DFT results

hybrid DFT (HSE06) run on SrCa2Pt (Pnma), neutral Sr vacancy, 32-atom cell, from the pure elements (remark: doubtful: it includes the strain energy of another functional's geometry) finished: E_f = 1.44 eV
DFT (PBEsol) run on SrCaY4S8 (R3m), neutral Sr-on-Y antisite (6-fold site), 28-atom cell, from the pure elements finished: E_f = 2.55 eV
DFT (PBEsol) run on YAu6Al (No. 12), neutral missing Al atom (VAl), 32-atom supercell, referenced to the pure elements finished: E_f = 1.68 eV
PET-OMat-S (machine-learned potential) run on CuPS (No. 62), neutral S antisite on the P site (SP), 24-atom supercell, referenced to the pure elements finished: E_f = 1.17 eV
DFT (r2SCAN) run on Ti3AuH3 (Pm-3n), neutral Au vacancy, 28-atom cell, from the pure elements finished: E_f = 3.63 eV
DFT (PBEsol) run on BaZrGeO5 (C2/c), neutral H interstitial, 32-atom cell, from the pure elements finished: E_f = 1.55 eV
hybrid DFT (HSE06) run on Sr3Ti2AlO9 (P-3m1), neutral Ti vacancy, 45-atom cell, from the pure elements (remark: doubtful: it includes the strain energy of another functional's geometry) finished: E_f = 19.27 eV
PET-OMat-S (machine-learned potential) run on Ta5Ru6Cu (No. 71), neutral missing Ta atom (VTa) (site 1 of 3), 24-atom supercell, referenced to the pure elements finished: E_f = 1.97 eV
DFT (r2SCAN) run on SrAu2ZnGa (No. 119), neutral Sr self-interstitial (Sr_i), 25-atom supercell, referenced to the pure elements finished: E_f = 1.88 eV
PET-OMat-S (machine-learned potential) run on RbZn2BO3Br2 (No. 155), neutral missing B atom (VB), 36-atom supercell, referenced to the pure elements finished: E_f = 10.85 eV
PET-OMAD-S (machine-learned potential) run on NiAu4Zn3 (No. 123), neutral missing Au atom (VAu) (next to 6 Au and 8 Zn), 32-atom supercell, referenced to the pure elements finished: E_f = 0.70 eV
HSE06+D3(BJ) run on Zr5P2Se4 (C2/m), neutral P interstitial, 33-atom cell, from the pure elements (remark: doubtful: it includes the strain energy of another functional's geometry) finished: E_f = 1.47 eV
LAK run on Hf6RuAl2 (No. 189), neutral Ru antisite on the Hf site (RuHf) (13-fold site), 27-atom supercell, referenced to the pure elements (remark: doubtful: it includes the strain energy of another functional's geometry) finished: E_f = 0.01 eV
optB88-vdW run on cubic Laves phase CaRh2, neutral missing Rh atom (VRh), Ca-rich environment, 24 atoms per supercell (remark: doubtful: it includes the strain energy of another functional's geometry) finished: E_f = 0.70 eV
r2SCAN+D3(BJ) run on InGaSSe (No. 12), neutral missing Ga atom (VGa), 24-atom supercell, referenced to the pure elements finished: E_f = 3.21 eV
PET-OMAD-S (machine-learned potential) run on InSb3SeTe5 (No. 160), neutral Se antisite on the Te site (SeTe) (site 4 of 5), 40-atom supercell, referenced to the pure elements (remark: doubtful: it includes the strain energy of another functional's geometry) finished: E_f = -0.11 eV